Simulation summary

[r²SCAN+rVV10] manganese platinum selenide MnPtSe4 (C2/m): unit-cell edge length a = 12.63 Å, cell parameter along the b axis = 3.671 Å, lattice parameter c = 6.317 Å, ρ_calc = 7.386 g cm⁻³, average nearest-neighbor distance = 2.507 Å, lattice angle β of the conventional cell = 119.7 deg
[SCAN+rVV10] YInAl2N4 (C2/m): atomic volume = 10.8 Å³ per atom
[DFT-HSE06] titanium nickel carbide TiNiC2 (P4/nmm): atomic volume = 9.2 Å³ per atom
[DFT-PBEsol] HgAsSb (P3m1) (remark: without LO-TO splitting): highest-frequency Γ mode without LO–TO splitting = 173 cm-1